clean Ni(111), ordered monolayer of the sulfonic acid C8H18O3S (R-SO3H → RSO3* + ½ H2, R = octyl) by rev-vdW-DF2 (remark: this kind of calculation missed its lab check) => packing density with the lowest energy per molecule among 3.21, 3.85 and 4.81 3.21 molecules/nm²
bare (0001) facet of β-phase Si$_{3}$N$_{4}$, band of the antisymmetric deformation of CH3 bonded to Si (mixed with the umbrella of CH3 bonded to N; 5 modes per cell) at the reacting site after the step SiMe3(NMe2) → SiMe3* + NMe2*, simulation cell of 1.5 nm² by DFT-PBEsol (remark: not checked against measurements; the product may have lower forms) => infrared intensity I$_{⊥}$ (per cell, field perpendicular to the surface plane) 9.5 km/mol
reaction Al(CH3CH(CH2)CH3)(dmap)* → Al(dmap)* + CH3CH(CH2)CH3* on Al-terminated Ni2Al3(10-11), dmap: 1-dimethylamino-2-propoxide by r2SCAN+rVV10//rev-vdW-DF2 (remark: this method puts whole depositions too far uphill) => reaction energy E$_{rxn}$, non-interacting separate adsorbates -0.01 eV
Hf_Ta substitutional defect in amorphous Ir$_{45}$Ta$_{55}$, avg. over sites by PBEsol on r2SCAN geometries (remark: not checked against measurements; a learned potential made the glass; only 1 site gave a value; sites were chosen for an easy hop of the host's atom) => E$_{b}$(solute–V_Ta), neighbouring pair, positive for attraction 0.64 eV, barrier to jump into a neighbouring Ta vacancy 0.05 eV
amorphous oxide of In and Ga in the atomic ratio 1:5, O atom (bonded to 1 In and 2 Ga; 3.69 Å from the defect) at interstitial H (charge -1; as a hydroxyl; nearest metals Ga at 2.3 Å, Ga at 2.8 Å, Ga at 2.8 Å, Ga at 2.8 Å and Ga at 3.2 Å) by DFT-r2SCAN (remark: not checked against measurements; a learned potential made the glass; the structure isn't a minimum in HSE06; metals trap two of the electrons, and in HSE06 such forms are almost never as stable as charge +1; without the cell's charged background, about 0.2 eV higher per unit of positive charge; with the core hole its sign may differ) => initial-state O 1s core-level binding energy shift relative to the O average in the defect-free film -0.54 eV, initial-state ΔBE(O 1s) vs. the same atom without the defect -0.09 eV
(OH + H)/GaAs(110) (one Ga-OH bond per top Ga, one As-H bond per top As), Si atom (in Cl5Si2; bonded to 2 Cl and Si, and to O of the surface) of the adsorbed product of the step O-H* + Si2Cl6 → O-Si(SiCl3)Cl2* + HCl (SiCl3 = trichlorosilyl), at a coverage of 0.74/nm² by PBEsol ΔSCF on r2SCAN+rVV10 geometries (remark: its lab check passed, but had no case like this; the surface is metastable, as it has a lower form; the product may have lower forms) => Si 2p3/2 core ionization energy (relative to the vacuum level of the surface with no adsorbate, calibrated using one experimental peak) 107.12 eV
reaction NiCp(NO)(g) + 2 SiH2I2(g) → NiSi(s) + CpH(g) + SiI4(g) + 1/2 H2(g) + 1/2 N2(g) + H2O(g) by CCSD(T) with measured sublimation enthalpies and rev-vdW-DF2's formation energy of the solid => ΔH(298 K) of reaction -3.90 eV
Ru (space group P63/mmc), cleavage through a sheet of Al on Ru sites in the (0001) plane, 5.26 Al per nm² or 1 per 3 primitive cells of the plane, neutral cell, cut between atomic planes 2.13 Å apart by RPBE on rescaled r2SCAN geometries (remark: not checked against measurements) => relaxed work of separation W$_{sep}$ (both surfaces combined) 4.09 J/m^2
CF$_{3}$C(O)O on the (100) surface of rhodium by optB88-vdW//rev-vdW-DF2 (remark: the same calculation in rev-vdW-DF2 missed its lab check) => formation energy referenced to gas-phase H$_{2}$O, CH$_{4}$, HF and H$_{2}$ 3.40 eV
polar orthorhombic ZrO$_{2}$ (space group 29) with cation-site Ga at 6.25% and compensating O vacancies on 1.56% of the O sublattice, -3% biaxial strain relative to the polar phase's (001) plane, lowest-energy orientation for this phase, one Zr$_{30}$Ga$_{2}$O$_{63}$ SQS cell by HSE06 on r2SCAN+rVV10 geometries (remark: not checked against measurements) => offset of the highest occupied level from that of the polar Pca2_1 film, aligned at the anions -0.16 eV, conduction band minimum relative to that of the polar Pca21 film (aligned at the anions) -0.29 eV
wurtzite ZnO (space group P6$_{3}$mc, No. 186), point defect Te$_{\mathrm{O}}$, charge +1, spin 1/2, about C1 symmetry, nucleus: Zn with 3 O at 1.93 to 1.94 Å and 1 Te at 2.53 Å, 2.53 Å from the atom with the most spin by DFT-HSE06 (remark: the isotropic part lacks core polarization) => ⁶⁷Zn Fermi contact parameter a -9.20 MHz, b(⁶⁷Zn) (hyperfine convention A∥ = a + 2b) 3.06 MHz
La$_{2}$O$_{3}$(0001) (hexagonal, hydroxylated, 10.0 OH/nm²), band of the Mo-O stretch of O bonded to Mo (one mode per cell) at the reacting site after the step O-H* + MoO2Cl2 → O-MoO2Cl* + HCl, simulation cell of 1.2 nm² by r2SCAN+rVV10 (remark: such values missed their lab check in r2SCAN+rVV10; one of several forms of this termination; the product may have lower forms) => ν̃_harm 982 cm^-1, harmonic freq. (deuterated, H → D) 981 cm^-1
amorphous InGaZnO4 with 6.9 OH per nm², band of the O-H stretch of weakly hydrogen-bonded OH bonded to Ga (one mode per cell) at the reacting site before the step O-H* + WF6 → O-WF5* + HF, 1.2 nm² cell by r2SCAN+rVV10 (remark: such values missed their lab check in r2SCAN+rVV10; one small patch, and a learned potential made the glass; rough for a hydrogen-bonded group) => 0→1 transition wavenumber (Morse oscillator estimate) 3491 cm^-1
BN (space group F$\bar{4}$3m, No. 216), point defect Si$_{\mathrm{B}}$, charge 0, spin 1/2, about C3v symmetry, nucleus: Si with 4 N at 1.68 to 1.69 Å, part of the defect and with the most spin by DD-PBE0 on HSE06 geometries (remark: this charge is never the stable one; the cell is far too small for this state; the isotropic part lacks core polarization) => ²⁹Si a$_{iso}$ -7.62 MHz, ²⁹Si anisotropic hyperfine parameter b (with A∥ = a + 2b) -4.59 MHz
amorphous oxide of Ga and Zn in the atomic ratio 1:2, O atom (bonded to 1 Ga and 3 Zn; 3.55 Å from the defect) at interstitial H (charge +1; as a hydroxyl; nearest metals Ga at 2.4 Å, Zn at 2.5 Å, Zn at 2.6 Å, Zn at 2.8 Å and Ga at 2.9 Å) by LAK on r2SCAN geometries (remark: such values missed their lab check; a learned potential made the glass; includes a lasting rearrangement of the glass) => C_Q (e²qQ/h) of ¹⁷O 2.53 MHz
gas-phase oxygen transfer Ir(Me-amd)(CO) + N2O → IrO(Me-amd)(CO) + N2, Me-amd: N,N'-dimethylacetamidinate by transition-state theory with Eckart tunneling on PW6B95-D3(BJ)//ωB97X-D3(BJ) (remark: the same calculation in ωB97M-V missed its lab check on rates; needs a change of spin, so may be far slower; strong spin-orbit coupling is left out; a far lower saddle may exist) => log10(k$_{∞}$/cm³ molecule⁻¹ s⁻¹) at 100 °C on the singlet surface -15.6, log10(k$_{∞}$/cm³ molecule⁻¹ s⁻¹) at 200 °C on the singlet surface -15.4, log10(k$_{∞}$/cm³ molecule⁻¹ s⁻¹) at 300 °C on the singlet surface -15.2, log10(k$_{∞}$/cm³ molecule⁻¹ s⁻¹) at 400 °C on the singlet surface -15.0
the second transition state in the aqueous cleavage of the Si-N bond of Si(NHSiH3)2(OH)-NHSiH3 (a cluster model of silicon nitride) by HF2⁻, 3 further explicit waters, etchant at 1 mol/L, associative path; at this point: 2 H transfers by ωB97M-V/SMD//B3LYP-D4 => WBI of the Si–N bond to the leaving group 0.76
4H-SiC (space group P63mc), F on C's site next to Si on C's site, 4H polytype, charge 0, spin 1/2, on the quasi-cubic site of C and the quasi-cubic site of C, about C1 symmetry, nucleus: C with 4 Si at 1.86 to 1.91 Å, 4.98 Å from the atom with the most spin by DFT-HSE06 => A(¹³C) principal value (smallest in magnitude) 26.8 MHz, ¹³C hyperfine tensor eigenvalue with the second-largest absolute value 26.9 MHz, ¹³C hyperfine principal value A$_{zz}$ (largest in magnitude) 41.1 MHz, core-polarization correction to the ¹³C Fermi-contact hyperfine coupling -4.90 MHz
WC (space group P$\bar{6}$m2, No. 187), point defect B$_{\mathrm{i}}$, energetically favored site, boron surrounded by 3 C, supplied by B$_{2}$H$_{6}$ decomposition giving off H$_{2}$ by r2SCAN+rVV10 on rescaled r2SCAN geometries (remark: not checked against measurements) => solution energy E$_{sol}$ excluding zero-point energy 0.84 eV, E$_{sol}$ incl. r2SCAN ZPE 0.53 eV
c-In$_{2}$O$_{3}$, (Mo$_{\mathrm{In}}$–Si$_{\mathrm{In}}$) defect complex, charge +2, spin 1, on the In site with 6 O at a mean 2.19 Å and the In site with 6 O at a mean 2.19 Å, about C1 symmetry, nucleus: Mo with 6 O at 1.92 to 2.27 Å, part of the defect and with the most spin by DD-PBE0 on HSE06 geometries (remark: not checked against measurements) => ⁹⁵Mo quadrupolar coupling constant C$_{Q}$ 7.24 MHz
amorphous-phase Si$_{4}$O$_{5}$N$_{2}$, reaction Si-N + HCl → Si-Cl + H-N of one molecule with one Si-N bond, single bond of length 1.75 Å chosen for a low saddle-point energy, nearest neighbours 2 O and 2 N for the attacked Si and 3 Si for the leaving N, angles to the bond at the latter 115° and 129° by transition-state theory on r2SCAN+rVV10 (remark: not checked against measurements; a learned potential made the glass; rough, as the saddle's unstable mode wasn't resolved; the attacked bond doesn't fully break; no tunnelling or back reaction) => log10(A/s⁻¹) at 900 °C (ZPE term included in A) 11.7
Ga$_{2}$O$_{3}$ with an amorphous structure, Ga atom (neighbours O at 1.84, 1.84 and 1.94 Å; H at 1.54 Å; nearest metal Ga at 2.92 Å; 1.54 Å from the defect) at an O vacancy with one H 3.0 Å away (charge -1; as H on metal; the missing O was bonded to 3 Ga; the metals nearest to the vacant site are Ga at 1.5 Å, Ga at 1.8 Å, Ga at 2.3 Å, Ga at 3.2 Å and Ga at 3.5 Å) by r2SCAN ΔSCF (remark: not checked against measurements; a learned potential made the glass; metals trap two of the electrons; without the cell's charged background, about 0.2 eV higher per unit of positive charge) => Ga 2p binding energy relative to the average for gallium in the defect-free film -0.81 eV
protonolysis reaction TaF$_{5}$(g) + PH$_{3}$(g) → Ta(PH$_{2}$)F$_{4}$(g) + HF(g) by ωB97M-V//ωB97X-D3(BJ) (remark: this method missed its lab check on transition metals' reaction enthalpies) => ΔH$_{r}$(T = 298 K) 133.2 kJ mol⁻¹, Gibbs free energy of the products relative to the reactants at 100 °C and 1 bar 130.4 kJ mol⁻¹, Gibbs free energy of the products relative to the reactants at 200 °C and 1 bar 129.3 kJ mol⁻¹, Gibbs free energy of the products relative to the reactants at 300 °C and 1 bar 128.0 kJ mol⁻¹, Gibbs free energy of the products relative to the reactants at 400 °C and 1 bar 126.5 kJ mol⁻¹
amorphous InGaZnO_x (In/Ga/Zn molar ratio 2/1/1), O atom (of a hydroxyl; neighbours Zn at 2.00 Å (which has 4 O), In at 2.26 Å (5 O), In at 2.40 Å (5 O); H at 0.983 Å; 0.98 Å from the defect) at interstitial H (charge +1; as a hydroxyl; nearest metals Zn at 2.6 Å, In at 2.7 Å, In at 3.0 Å, In at 3.0 Å and In at 3.0 Å) by LAK on r2SCAN geometries (remark: such values missed their lab check; a learned potential made the glass; includes a lasting rearrangement of the glass) => C_Q (e²qQ/h) of ¹⁷O -5.58 MHz, EFG tensor asymmetry 0.16
monoclinic ZrO$_{2}$, point defect Ga$_{\mathrm{Zr}}$, charge +1, spin 1, about C1 symmetry, nucleus: Ga with 5 O at 1.89 to 2.13 Å, part of the defect, 2.13 Å from the atom with the most spin by PBEsol on HSE06 geometries (remark: a lower, rearranged state exists; the isotropic part lacks core polarization) => gallium-69 contact hyperfine constant -40.9 MHz, ⁶⁹Ga anisotropic hyperfine parameter b (A∥ = a + 2b) 0.57 MHz
2H-AlN, (Mg$_{\mathrm{Al}}$–Zr$_{\mathrm{Al}}$) defect complex, charge -1, spin 1/2, about Cs symmetry, nucleus: N with 3 Al at 1.84 to 1.88 Å and 1 Zr at 2.13 Å, 2.13 Å from the atom with the most spin, mean of 2 alike by DFT-HSE06 => ¹⁴N principal hyperfine coupling constant (smallest in magnitude) 2.32 MHz, intermediate-magnitude principal value of the ¹⁴N hyperfine tensor -2.47 MHz, A(¹⁴N) principal value (largest in magnitude) -3.04 MHz, core polarisation term of the ¹⁴N isotropic HFCC -0.76 MHz
HfSiO$_{4}$ (space group I4$_{1}$/amd, No. 141), (Si$_{\mathrm{Hf}}$–V$_{\mathrm{Hf}}$) defect complex, charge -1, spin 1/2, about C1 symmetry, nucleus: Si with 4 O at 1.61 to 1.70 Å, 1.7 Å from the atom with the most spin by PBEsol on HSE06 geometries => site spin magnetisation (Voronoi-cell integration) -0.005 electrons
amorphous oxide of In and Ga in the atomic ratio 1:2, O atom (neighbours Ga at 1.82 Å (which has 4 O), In at 2.13 Å (5 O), In at 2.15 Å (6 O)), quenched structure 2, no defects, broadening of 1 eV, energy axis shifted so the ZnO peak matches experiment by LAK with a full core hole on r2SCAN geometries (remark: such values missed their lab check; a learned potential made the glass) => O K-edge absorption onset at a cross section of 0.25 Mb 531.97 eV, O K-edge absorption centroid position in the 528–548 eV window 538.59 eV, O K-edge XANES peak energy (peak 1 of 2) 533.3 eV, O K-edge XAS peak position (peak 2 of 2) 539.9 eV
Fd-3m diamond containing 1.4×10²¹ cm⁻³ of substitutional B (0.781% of all C sites), periodic charge-neutral doping, pristine r2SCAN lattice constants, SOC not included by HSE06 on r2SCAN geometries (remark: not checked against measurements) => cell volume times rms matrix element of the dopant potential between valence states separated by 0.76 Å⁻¹ and lying 0.51 eV from the band edge 22 eV Å³
gaseous Ru(allyl)(CO)3, name: (allyl)tricarbonylruthenium by binary-encounter-Bethe (BEB) theory on G0W0 levels//ωB97X-D3(BJ) (remark: not checked against measurements) => electron-impact ionisation rate coefficient for Maxwellian electrons at kT = 2 eV 8.7e-16 m³/s, electron-impact ionisation rate coefficient for Maxwellian electrons at kT = 3 eV 5.6e-15 m³/s, electron-impact ionisation rate coefficient for Maxwellian electrons at kT = 5 eV 3.2e-14 m³/s, electron-impact ionisation rate coefficient for Maxwellian electrons at kT = 10 eV 1.6e-13 m³/s
Ru2Al3 (space group I4/mmm), Bi migration by the vacancy mechanism, on Al's site, paired with a vacancy of Al by optB86b-vdW on r2SCAN geometries (remark: not checked against measurements) => vacancy–solute binding energy, positive for attraction 0.85 eV
HfZrO4 (space group P-1), Ce on Hf's site, an ordered alloy by DFT-HSE06 (remark: not checked against measurements) => luminescence band width at 300 K for capture of a hole by the defect with charge -1 0.69 eV